With r2SCAN meta-GGA, we obtain for hexagonal RuMgP in #189 a magnitude of e²qQ/h at the Ru site of 98.7 MHz and a highest Ru NQR frequency of 28.6 MHz.

Calculations on trigonal GaZn6Mg2 in #164 with r2SCAN meta-GGA yield a magnitude of e²qQ/h at the Zn site of 4.43 MHz, a highest Zn NQR frequency of 1.32 MHz, a main component V_zz of the EFG tensor at Ga of -4.27 ×10²¹ V/m², a (V_xx − V_yy)/V_zz at the Ga site of 0.00, a magnitude of e²qQ/h at the Ga site of 17.6 MHz and a highest Ga NQR frequency of 8.82 MHz.

With r2SCAN meta-GGA, we obtain for La3ZnAl3Ge2 in P-62m a magnitude of e²qQ/h at the Zn site of 4.93 MHz, a highest Zn NQR frequency of 1.48 MHz, a main component V_zz of the EFG tensor at Al of 0.89 ×10²¹ V/m², a (V_xx − V_yy)/V_zz at the Al site of 0.02, a magnitude of e²qQ/h at the Al site of 3.16 MHz and a highest Al NQR frequency of 0.947 MHz.

Calculations on monoclinic Cr2MnNa2O6 in #12 with r²SCAN+U yield a magnitude of e²qQ/h at the Mn site of 13.0 MHz, a highest Mn NQR frequency of 3.54 MHz, a main component V_zz of the EFG tensor at Cr of 1.20 ×10²¹ V/m², a (V_xx − V_yy)/V_zz at the Cr site of 0.11, a magnitude of e²qQ/h at the Cr site of 4.35 MHz and a highest Cr NQR frequency of 2.18 MHz.

With r2SCAN meta-GGA, we obtain for tetragonal AuMgLaGe2 in #119 a magnitude of e²qQ/h at the Mg site of 3.94 MHz, a highest Mg NQR frequency of 1.18 MHz, a main component V_zz of the EFG tensor at Ge of -11.0 ×10²¹ V/m², a (V_xx − V_yy)/V_zz at the Ge site of 0.80, a magnitude of e²qQ/h at the Ge site of 52.3 MHz and a highest Ge NQR frequency of 8.24 MHz.

Calculations on Ba4BiP in P4/mmm with r²SCAN+rVV10 yield a magnitude of e²qQ/h at the Bi site of 20.0 MHz, a highest Bi NQR frequency of 3.33 MHz, a main component V_zz of the EFG tensor at P of 0.18 ×10²¹ V/m² and a (V_xx − V_yy)/V_zz at the P site of 0.00.

Calculations on orthorhombic SrBa2F6 in #71 with r2SCAN meta-GGA yield a magnitude of e²qQ/h at the Sr site of 8.41 MHz and a highest Sr NQR frequency of 1.35 MHz.

With r²SCAN+rVV10, we obtain for triclinic C14H20CuN4O12Zn in #2 a magnitude of e²qQ/h at the Zn site of 10.4 MHz and a highest Zn NQR frequency of 2.91 MHz.

Calculations on MgNiP2O7 in P-1 with r²SCAN+U yield a magnitude of e²qQ/h at the Ni site of 32.3 MHz and a highest Ni NQR frequency of 16.3 MHz.

With r2SCAN meta-GGA, we obtain for rhombohedral ZnGdPO in #166 a magnitude of e²qQ/h at the O site of 0.954 MHz and a highest O NQR frequency of 0.286 MHz.

With r²SCAN+rVV10, we obtain for monoclinic TaSrKSe4 in #11 a magnitude of e²qQ/h at the Sr site of 27.7 MHz, a highest Sr NQR frequency of 4.52 MHz, a main component V_zz of the EFG tensor at Ta of -8.56 ×10²¹ V/m², a (V_xx − V_yy)/V_zz at the Ta site of 0.87, a magnitude of e²qQ/h at the Ta site of 656 MHz and a highest Ta NQR frequency of 129 MHz.

With r2SCAN meta-GGA, we obtain for ZrMoP in P-62m a magnitude of e²qQ/h at the Mo site of 2.35 MHz and a highest Mo NQR frequency of 0.704 MHz.

Calculations on cubic PdZnCs2F6 in #225 with r2SCAN meta-GGA yield a magnitude of e²qQ/h at the Zn site of 0.377 MHz, a highest Zn NQR frequency of 0.113 MHz, a main component V_zz of the EFG tensor at F of 13.0 ×10²¹ V/m² and a (V_xx − V_yy)/V_zz at the F site of 0.00.

Calculations on LaNiCu11 in C2/m with r2SCAN meta-GGA yield a magnitude of e²qQ/h at the Ni site of 16.4 MHz and a highest Ni NQR frequency of 8.46 MHz.

With r2SCAN meta-GGA, we obtain for rhombohedral V3CrMgS8 in #160 a magnitude of e²qQ/h at the Cr site of 0.388 MHz, a highest Cr NQR frequency of 0.194 MHz, a main component V_zz of the EFG tensor at V of -1.42 ×10²¹ V/m², a (V_xx − V_yy)/V_zz at the V site of 0.79, a magnitude of e²qQ/h at the V site of 1.79 MHz and a highest V NQR frequency of 0.358 MHz.

With r2SCAN meta-GGA, we obtain for tetragonal ScKRb2F6 a magnitude of e²qQ/h at the K site of 0.207 MHz, a highest K NQR frequency of 0.104 MHz, a main component V_zz of the EFG tensor at Sc of 0.32 ×10²¹ V/m², a (V_xx − V_yy)/V_zz at the Sc site of 0.00, a magnitude of e²qQ/h at the Sc site of 1.70 MHz and a highest Sc NQR frequency of 0.364 MHz.

With r2SCAN meta-GGA, we obtain for Mg2PdSn in Pmmn a magnitude of e²qQ/h at the Pd site of 5.91 MHz, a highest Pd NQR frequency of 1.77 MHz, a main component V_zz of the EFG tensor at Sn of 5.29 ×10²¹ V/m² and a (V_xx − V_yy)/V_zz at the Sn site of 0.32.

Calculations on orthorhombic In3Ca2Ge2 in #65 with r2SCAN meta-GGA yield a magnitude of e²qQ/h at the Ge site of 57.4 MHz and a highest Ge NQR frequency of 9.45 MHz.

With r2SCAN meta-GGA, we obtain for tetragonal CuRu5Nb2B2 in #127 a magnitude of e²qQ/h at the Cu site of 0.845 MHz, a highest Cu NQR frequency of 0.422 MHz, a main component V_zz of the EFG tensor at B of 0.28 ×10²¹ V/m², a (V_xx − V_yy)/V_zz at the B site of 0.39, a magnitude of e²qQ/h at the B site of 0.279 MHz and a highest B NQR frequency of 0.143 MHz.

With r²SCAN+rVV10, we obtain for orthorhombic ZrInCuTe3 in #63 a magnitude of e²qQ/h at the In site of 31.2 MHz, a highest In NQR frequency of 5.12 MHz, a main component V_zz of the EFG tensor at Zr of -3.41 ×10²¹ V/m², a (V_xx − V_yy)/V_zz at the Zr site of 0.25, a magnitude of e²qQ/h at the Zr site of 14.5 MHz and a highest Zr NQR frequency of 4.30 MHz.

Calculations on trigonal CrCeSbO6 in #163 with r²SCAN+U yield a magnitude of e²qQ/h at the Sb site of 47.0 MHz, a highest Sb NQR frequency of 14.1 MHz, a main component V_zz of the EFG tensor at O of -6.77 ×10²¹ V/m², a (V_xx − V_yy)/V_zz at the O site of 0.91, a magnitude of e²qQ/h at the O site of 4.19 MHz and a highest O NQR frequency of 1.12 MHz.

With r2SCAN meta-GGA, we obtain for Rb2Al2P2O in C2/m a magnitude of e²qQ/h at the O site of 2.94 MHz and a highest O NQR frequency of 0.853 MHz.

Calculations on monoclinic NiMgF5 in #14 with r²SCAN+U yield a magnitude of e²qQ/h at the Ni site of 41.6 MHz and a highest Ni NQR frequency of 20.8 MHz.

Calculations on tetragonal Ir9NiV2 in #123 with r2SCAN meta-GGA yield a magnitude of e²qQ/h at the Ni site of 7.61 MHz and a highest Ni NQR frequency of 3.81 MHz.

Calculations on monoclinic CrBiAsO6 in #5 with r²SCAN+U yield a magnitude of e²qQ/h at the Cr site of 24.6 MHz, a highest Cr NQR frequency of 12.3 MHz, a main component V_zz of the EFG tensor at As of 4.16 ×10²¹ V/m², a (V_xx − V_yy)/V_zz at the As site of 0.24, a magnitude of e²qQ/h at the As site of 31.3 MHz and a highest As NQR frequency of 15.8 MHz.

Calculations on tetragonal Pd3Sc2Ca in #123 with r2SCAN meta-GGA yield a magnitude of e²qQ/h at the Sc site of 4.24 MHz and a highest Sc NQR frequency of 0.909 MHz.

Calculations on La2ZrPt4Ge3 in P-4m2 with r2SCAN meta-GGA yield a magnitude of e²qQ/h at the Zr site of 27.5 MHz and a highest Zr NQR frequency of 8.25 MHz.

Calculations on monoclinic NiBaGe in #12 with r2SCAN meta-GGA yield a magnitude of e²qQ/h at the Ni site of 13.9 MHz, a highest Ni NQR frequency of 7.02 MHz, a main component V_zz of the EFG tensor at Ge of 10.8 ×10²¹ V/m², a (V_xx − V_yy)/V_zz at the Ge site of 0.82, a magnitude of e²qQ/h at the Ge site of 51.0 MHz and a highest Ge NQR frequency of 8.01 MHz.

With r²SCAN+rVV10, we obtain for monoclinic BaGeS3 in #14 a magnitude of e²qQ/h at the Ge site of 44.5 MHz and a highest Ge NQR frequency of 7.00 MHz.

With r2SCAN meta-GGA, we obtain for tetragonal Al4Zn3CuCa2 in #115 a magnitude of e²qQ/h at the Cu site of 4.09 MHz and a highest Cu NQR frequency of 2.04 MHz.

Calculations on monoclinic calcium manganese pyrophosphate in #14 with r²SCAN+U yield a magnitude of e²qQ/h at the Mn site of 46.8 MHz and a highest Mn NQR frequency of 13.7 MHz.

Calculations on orthorhombic Ta2RuO7F in #65 with r2SCAN meta-GGA yield a magnitude of e²qQ/h at the Ta site of 3678 MHz, a highest Ta NQR frequency of 779 MHz, a main component V_zz of the EFG tensor at F of 14.1 ×10²¹ V/m² and a (V_xx − V_yy)/V_zz at the F site of 0.00.